First-principles data

PBEsol gives the (100) face of tetragonal Al2BP2As [I-4m2] (7.3 Å thick film) an ionization energy of 4.8 eV.
mBEEF gives a two-dimensional (2D) nanosheet of monoclinic SnHf2Se6 [C2/m] (1-layer slab) an ionization energy of 6.3 eV.
r2SCAN gives the (010) surface of CdSnAsSb [Cc] (4.5 Å film) an ionization energy of 5.2 eV.
LDA predicts that the (0001) face of hexagonal RuBa3N3 [P6_3/m] (10.9 Å thick film) has an ionization energy of 1.6 eV.
r2SCAN gives a (11-20)-oriented film of Y2CF2 (approximately 7 Å thick, indexed in the ordered unit cell, with Sc on the outermost Y sites) an ionization energy of 4.0 eV.
r²SCAN+rVV10 predicts that a two-dimensional (2D) nanosheet of monoclinic ordered BiSbS0.5Te2.5 [P2/m] (1-layer slab) has an ionization energy of 5.3 eV.
HSE06+D3 predicts that a sheet of MgSn3O4 [C2/m] (2 layers) has an ionization energy of 5.0 eV.
LDA predicts that a (010)-oriented film of WSrO4 (ca. 12 Å thick, in the ordered crystal's own setting) has an ionization energy of 7.2 eV.
HSEsol+SOC gives the (001) surface of InGaTe3 [P21/c] (11.0 Å film) an ionization energy of 5.4 eV.
LDA gives a two-dimensional (2D) nanosheet of monoclinic CrAgP2S6 [P2/c] (2-layer-thick film) (remark: not the ground state) an ionization energy of 6.0 eV.
LAK predicts that the (110) surface of LiAlSe2 [I-42d] (6.2 Å film) has an ionization energy of 6.2 eV.
mTASK predicts that the (010) face of monoclinic TaAlCa2O6 [P2_1/c] (5.4 Å thick film) has an ionization energy of 4.8 eV.